First-principles data

revPBE+D3(BJ) predicts that a sheet of AgCuI2 in P21/m (1 layer) has an ionization energy of 4.76 eV.